DFT results

When a (11$\bar{2}$0) slab of CoAl$_{3}$ [R$\bar{3}$m] (d$_{slab}$ = 8.4 Å) is calculated with DFT-LDA, the total magnetic moment per atom is 0.13 Bohr magnetons per atom.